Formula, System, Method, Remark, Oxygen-17 quadrupolar coupling C_Q [MHz]
"a-InGaZnO4 (low density, 5.53 g/cc)", "O atom (bonded to 2 In, 1 Ga and 1 Zn at 1.93 to 2.34 Å), defect-free, quenched sample 7", HSE06 on r2SCAN geometries, such values missed their lab check; a learned potential made the glass, 1.35